TASK on r2SCAN+rVV10 geometries run on short-circuited Pt(111)/wurtzite Al0.67Sc0.33N(0001)/Pt(111) capacitor, 8 cation planes thick, ordered alloy with zigzag chains of the rarer cation, fcc Pt strained to fit the film, abrupt single-domain model, with 1/3 N added for each outermost cation at its top interface, polarized away from the top interface (remark: not checked against measurements) finished: Φn(top interface) − Φn(stoichiometric top interface) = 0.43 eV
LDA on r2SCAN+rVV10 geometries run on a shorted capacitor of polar (Pca21) Hf0.5Zr0.5O2 (001) between Mo(110) electrodes, 8 cation planes thick, ordered alloy, bcc Mo strained to fit the film, abrupt single-domain model, polarization counted from cubic fluorite, with La in place of all the outermost cations and 1/2 O removed for each outermost cation at its top interface, polarized away from the top interface (remark: not checked against measurements) finished: Φn(top interface) − Φn(stoichiometric top interface) = 0.58 eV
RPBE on r2SCAN+rVV10 geometries run on Ru/o-Hf0.5Zr0.5O2/Ru stack in short circuit ((111)-oriented Pca2_1 film, (0001)-oriented metal), 6 cation planes thick, ordered alloy, hcp Ru strained to fit the film, abrupt single-domain model, polarization counted from cubic fluorite, with 1/2 O removed and 1/2 N added for each outermost cation at its top interface, polarized away from the top interface (remark: not checked against measurements) finished: Φn(top interface) − Φn(stoichiometric top interface) = -0.14 eV
r2SCAN+rVV10 run on a shorted capacitor of tetragonal (P4mm) PbTiO3 (001) between Pt(001) electrodes, 17 cation planes thick, ending in PbO, fcc Pt strained to fit the film, abrupt single-domain model, with La in place of all the outermost cations at its top interface, polarized away from the top interface (remark: not checked against measurements; a band edge is near the Fermi level in r2SCAN+rVV10, so carriers may spill into the film) finished: Φn(top interface) − Φn(stoichiometric top interface) = 0.49 eV
r2SCAN+rVV10 run on tetragonal-phase (P4mm) BaTiO3(001) with RuO2-terminated SrRuO3(001) top and bottom contacts shorted together, 17 cation planes thick, ending in BaO, cubic perovskite SrRuO3 strained to fit the film, abrupt single-domain model, with Sr in place of all the outermost cations at its top interface, polarized away from the top interface (remark: not checked against measurements; sensitive to spin; sensitive to spin in the reference capacitor) finished: Φn(top interface) − Φn(stoichiometric top interface) = 0.05 eV
r2SCAN+rVV10 run on short-circuited Al(111)/wurtzite Al0.67Sc0.33N(0001)/Al(111) capacitor, 8 cation planes thick, ordered alloy with zigzag chains of the rarer cation, fcc Al strained to fit the film, abrupt single-domain model, with 1 N removed and 1 O added for each outermost cation at its top interface, polarized toward the top interface (remark: not checked against measurements; an electrode reconstructed; carriers spilled into the film in r2SCAN+rVV10, so barriers and fields reflect a pinned band edge, not the interface; an electrode reconstructed in the reference capacitor) finished: Φn(top interface) − Φn(stoichiometric top interface) = -1.61 eV
PBEsol on r2SCAN+rVV10 geometries run on short-circuited Mo(110)/wurtzite Al0.67Sc0.33N(0001)/Mo(110) capacitor, 8 cation planes thick, ordered alloy with zigzag chains of the rarer cation, bcc Mo strained to fit the film, abrupt single-domain model, with 2/3 N added for each outermost cation at its top interface, polarized away from the top interface (remark: not checked against measurements; an electrode reconstructed) finished: Φn(top interface) − Φn(stoichiometric top interface) = 0.64 eV
PBEsol on r2SCAN+rVV10 geometries run on W/o-Hf0.5Zr0.5O2/W stack in short circuit ((001)-oriented Pca2_1 film, (110)-oriented metal), 8 cation planes thick, ordered alloy, bcc W strained to fit the film, abrupt single-domain model, polarization counted from cubic fluorite, with 1/2 O removed and 1/2 F added for each outermost cation at its top interface, polarized toward the top interface (remark: not checked against measurements) finished: Φn(top interface) − Φn(stoichiometric top interface) = -0.15 eV
TASK on r2SCAN+rVV10 geometries run on (001)-oriented polar orthorhombic Hf0.5Zr0.5O2 (space group Pca2_1) between short-circuited titanium-terminated TiN(111) electrodes, 8 cation planes thick, ordered alloy, rock-salt TiN strained to fit the film, abrupt single-domain model, polarization counted from cubic fluorite, with Ti in place of all the outermost cations at its top interface, polarized toward the top interface (remark: not checked against measurements; sensitive to spin; the film became distorted at an interface; the reference film became distorted at an interface) finished: Φn(top interface) − Φn(stoichiometric top interface) = 0.05 eV
LDA on r2SCAN+rVV10 geometries run on zero-bias junction of w-Al0.67Sc0.33N(0001) with Ti-terminated TiN(111) on both sides, 8 cation planes thick, ordered alloy with zigzag chains of the rarer cation, rock-salt TiN strained to fit the film, abrupt single-domain model, with 1 N added for each outermost cation at its top interface, polarized away from the top interface (remark: not checked against measurements; the electrode is strained by up to 5.6%; an electrode reconstructed) finished: Φn(top interface) − Φn(stoichiometric top interface) = 1.23 eV
TASK on r2SCAN+rVV10 geometries run on tetragonal-phase (P4mm) PbTiO3(001) with SrO-terminated SrRuO3(001) top and bottom contacts shorted together, 17 cation planes thick, ending in TiO2, cubic perovskite SrRuO3 strained to fit the film, abrupt single-domain model, with Zr in place of all the outermost cations at its top interface, polarized away from the top interface (remark: not checked against measurements; sensitive to spin; carriers spilled into the film in r2SCAN+rVV10, so barriers and fields reflect a pinned band edge, not the interface; sensitive to spin in the reference capacitor; carriers spilled into the film in r2SCAN+rVV10, so barriers and fields reflect a pinned band edge, not the interface in the reference capacitor) finished: Φn(top interface) − Φn(stoichiometric top interface) = -0.52 eV